Computed values

r2SCAN run on orthorhombic NbAuS3 [No. 63] finished: lattice parameter a = 3.395 angstrom, b-axis lattice constant = 14.36 angstrom, cell parameter along the c axis = 7.651 angstrom